DFT results

crystal & space group & case & theory & remark & result \\
\hline
Sc$_{3}$Ta$_{3}$Cd$_{2}$ & P-4m2 & - & GGA-PBE & - & average DOS within approximately ±0.2 eV of the Fermi level 0.772 states/eV per atom \\
HfSeTe & - & nanosheet & HSE & - & theoretical lowest direct band-gap energy E$_{dir}$ 1.259 eV \\
NbW$_{3}$ & R-3m & - & GGA-PBEsol & - & density 16.20 g/cc; average nearest-neighbor distance 2.763 angstrom; cell parameter a 5.550 angstrom; c-axis length 22.28 angstrom; mean distance between the niobium site and the 12 closest atoms 2.864 angstrom \\
Li2H6SeSO10 & P1 & +0.8% biaxial strain in the (010) plane & r2SCAN+D3(BJ)-ATM & doubtful: this method may have relaxed the cell to another structure than the given one & V/N 9.5 Å³ per atom \\
Ga3Te2S & P-3m1 & P3m1 order with 17% unlike pairs & LDA & doubtful: a label or description may not fit the structure that was computed & average DOS within approximately ±0.4 eV of the Fermi level 0.386 states/eV per atom \\
PbCdTe$_{2}$ & R-3m & ε_[0001] = -1.2%, uniaxial & r²SCAN & - & strain averaged over the two transverse directions 0.421 % \\
HfGeO4 & I41/a & +1.5% uniaxial strain along [110] & SevenNet-0 (machine-learned potential) & - & lowest optical phonon frequency at Γ (imaginary shown as negative) 122.0 cm-1 \\
kappa-alumina & - & under biaxial strain of +1.2% in the (010) plane & GGA-PBE & - & conduction-band effective mass 0.36 mₑ \\
TlBi & P4/mmm & - & GGA-PBE & - & average DOS within approximately ±0.4 eV of the Fermi level 0.538 states/eV per atom \\
Sc$_{2}$PbSnO$_{6}$ & R3 & strained +6.75% in shear between [1-100] and [11-20] & GGA-PBEsol & - & average nearest-neighbor distance 2.087 angstrom; shortest bond length from Sc to its first coordination sphere 2.019 angstrom; longest Sc–neighbour distance in the first coordination sphere 2.283 angstrom \\
Cd$_4$TiCaSb$_4$ & P2/m & - & GGA-PBEsol & - & V/N 25.9 Å³ per atom \\
CuSeO$_{4}$ (copper selenate) & Cmcm & - & PBE+D3(BJ) & - & magnetic moment per atom 0.17 Bohr magnetons per atom \\